Calculated properties

Cu5Pt5Y2 in Pmmm by optB88-vdW => electronic density of states near the Fermi level (within about 0.4 eV) 0.386 states/eV per atom
Nb2HfK3O9 in P-3m1 by r2SCAN => electronic density of states near the Fermi level (within about 0.4 eV) 0.385 states/eV per atom
Pd2B in Pnnm, zinc substitutional on palladium (ZnPd), 1 out of 16 by r2SCAN+SOC => electronic density of states near the Fermi level (within about 0.4 eV) 0.234 states/eV per atom
Nb3Br8 (triniobium octabromide), sheet by SOGGA (remark: doubtful: the average over energy may be far from the value at the Fermi level itself, and can even change the other way) => electronic density of states near the Fermi level (within about 0.4 eV) 0.259 states/eV per atom